Calculated properties

crystal  method  strain and crowding energy [eV per dimer]  ionisation energy [eV]
H2P–Si(O)–Si–OH dimers at +0.5% strain  DFT-PBE  1.01  4.60
Si(O)(O)–O–Si dimer capped with F (left) and CH₃ (right) at a strain of +0.5%  DFT-PBE  0.43  5.07
NC-Si-CH₂-Si-NH₂ dimer configuration (strain ε = −2%)  DFT-PBE  0.70  5.65
F–Si(O)–Si(O)–H dimers at −1% strain  DFT-PBE  2.24  5.80